First-principles data

r2SCAN+D3(BJ)-ATM gives BeZn$_{2}$S$_{3}$ (Imm2, orthorhombic) (at 6 gigapascals) a calculated band-gap energy of 3.4 eV.